Calculated properties

alpha-Al2O3 [R-3c], iridium-on-aluminum substitution, charge 0, atom: O with 3 Al at 1.84 to 2.02 Å and 1 Ir at 2.04 Å, 2.0 Å from the defect
functional: r2SCAN
net Bader charge on O in the ground state: -1.48 e
defect-induced change in the Bader charge on oxygen: 0.19 e

OH-terminated α-cristobalite SiO2(101) bearing 4.9 single Si–OH groups per square nanometer, O atom (in C6H20Hf2N3O3; bonded to 2 Hf) of the adsorbed product of the step Hf-O-H* + Hf(NMe2)4 → Hf-O-Hf(NMe2)3* + HNMe2 (earlier: HfCl4 binds at O-H and loses Cl as HCl, then H2O replaces the grafted group's Cl with OH, releasing HCl (three times)), coverage 0.61 × 10¹⁴ cm⁻²
functional: r2SCAN on r2SCAN+rVV10 geometries
remark: the product may have lower forms
O Bader charge (ground state): -1.24 e
Bader charge on core-ionised O, counting the hole's positive charge: -0.73 e
increase in the adsorbate's Bader electron population with the core hole (an overestimate of the charge transfer): 0.14

monoclinic HfO2 [P2_1/c], magnesium-on-hafnium substitution paired with a fluorine-on-oxygen substitution, defect charge -1, O site with CN = 3, host d(O–Hf) = 2.04–2.14 Å
functional: r2SCAN
Bader charge on a single O atom at 3.2 Å from the defect centre, the lower of 2 distinct values there: -1.37 e
Bader charge of one O atom 3.2 Å from the defect center (higher value of the 2 types at that distance): -1.30 e
Bader charge of one Hf atom 3.2 Å from the defect center: 2.64 e
Bader charge of one O atom 3.3 Å from the defect center: -1.35 e
Bader charge of one Hf atom 3.4 Å from the defect center: 2.63 e
Bader charge of one O atom 3.5 Å from the defect center: -1.36 e